zinc-blende GaP (space group F-43m), S on P's site next to a vacancy of Ga, charge -2 by DFT-r2SCAN -> average net Bader charge of 3 phosphorus atoms at a distance of 2.8 Å from the defect centre -0.68 e, average net Bader charge of 3 gallium atoms at a distance of 3.0 Å from the defect centre 0.88 e, average net Bader charge of 6 gallium atoms at a distance of 4.0 Å from the defect centre 0.77 e, average net Bader charge of 3 gallium atoms at a distance of 4.8 Å from the defect centre 0.78 e